Computed values

Calculations on a Cl atom (bonded to Ti; Cl-Ti 2.19 Å) of intact adsorbed TiCl4 on amorphous HfO2 with 6.7 F atoms/nm² (coverage = 0.84/nm2) with HSE06 ΔSCF on r2SCAN+rVV10 geometries (remark: its lab check passed, but had no case like this; one small patch, and a learned potential made the glass; the surface is metastable, as it has a lower form; a bond of the surface opens) yield an E_B(Cl 2p3/2) (adsorbate-free surface E_vac = 0, calibrated to one experimental line) of 204.17 eV.

Calculations on a Cl atom (bonded to Mo) of intact adsorbed MoO2Cl2 on clean (100) surface of copper (coverage = 0.99/nm2) with RPBE ΔSCF on r2SCAN+rVV10 geometries (remark: its lab check passed, but had no case like this; at best metastable, as a reacted form is lower; a charge-transfer final state, so the main line may lie higher) yield a Cl 2p3/2 core-level binding energy relative to E_F (calibrated against one experimental peak) of 198.50 eV.